DFT results

PBEsol ΔSCF on r2SCAN+rVV10 geometries predicts that a surface Rh atom (bonded to 9 Rh, and to Cl of the adsorbate; 0.1 Å above the adsorbate-free surface's top heavy atom; one of 2 alike) beside intact adsorbed GaCl3 on clean Rh(111) (coverage = 1.01/nm2) (remark: its lab check passed, but had no case like this; at best metastable, as a reacted form is lower) has a BE(Rh 3d5/2) relative to the Fermi edge with single-line experimental calibration of 307.01 eV and a Rh 3d5/2 binding energy shift relative to the substrate peak of -0.20 eV.